Ga₄InAs₂N₂Sb in Cm by r2SCAN -> density 5.908 g/cm³, mean distance to the nearest neighbour 2.151 Å, lattice constant a 12.68 Å, lattice constant b 3.793 Å, lattice constant c 9.372 Å, β of the conventional cell 120.1 °
La₂Sc₄In₃Ga₃ intermetallic in I4/mmm by r2SCAN -> density 6.041 g/cm³, mean distance to the nearest neighbour 3.054 Å, lattice constant a 5.048 Å, lattice constant c 21.82 Å, mean distance from In to its 13 nearest neighbours 3.260 Å, mean distance from Ga to its 13 nearest neighbours 3.260 Å
Mg₅S₂Se₃ in Imm2 by r2SCAN -> density 2.831 g/cm³, mean distance to the nearest neighbour 2.492 Å, lattice constant a 4.124 Å, lattice constant b 20.63 Å, lattice constant c 5.828 Å, mean distance from the Mg site to its 4 nearest neighbours 2.526 Å
Ti₃Ni intermetallic in P4/mmm by r2SCAN -> density 5.560 g/cm³, mean distance to the nearest neighbour 2.655 Å, lattice constant a 2.982 Å, lattice constant c 6.796 Å, mean distance from the Ni site to its 12 nearest neighbours 2.726 Å
PdSrBaO₂Se in I4/mmm by r2SCAN -> density 6.079 g/cm³, mean distance to the nearest neighbour 2.485 Å, lattice constant a 5.776 Å, lattice constant c 14.49 Å, mean distance from Pd to its 4 nearest neighbours 2.042 Å
NbV₃Ni₂ intermetallic in Fmm2 by r2SCAN -> density 7.527 g/cm³, mean distance to the nearest neighbour 2.442 Å, lattice constant a 4.667 Å, lattice constant b 8.368 Å, lattice constant c 8.205 Å, mean distance from the V site to its 15 nearest neighbours 2.838 Å
In3VO4 in Imm2 by r2SCAN -> density 5.138 g/cm³, mean distance to the nearest neighbour 1.971 Å, lattice constant a 5.755 Å, lattice constant b 7.656 Å, lattice constant c 6.740 Å, mean distance from the In site to its first shell of neighbours 2.469 Å
Sr4IrRu in P4/mmm by r2SCAN -> density 5.674 g/cm³, mean distance to the nearest neighbour 3.126 Å, mean distance from Ir to its 8 nearest neighbours 3.125 Å, mean distance from Ru to its 8 nearest neighbours 3.130 Å